DFT results

La$_3$BiS$_2$ [No. 164] | PBEsol | DOS near E$_F$ (about ±0.2 eV): 0.476 states/eV per atom | Hill-averaged shear modulus G$_H$: 37.58 GPa | E$_{Hill}$: 96.44 GPa | C$_{11}$: 122.2 GPa | C$_{12}$: 42.02 GPa | C$_{13}$: 59.03 GPa